According to HSE, the (100) surface of Mg2Zn3Se5 (I-4m2) (4.1 Å film) has a calculated E_g of 3.57 eV.
According to DFT-LDA, a sheet of Cu2CrS4 (P-42m) (1 layer) has a calculated E_g of 0.31 eV.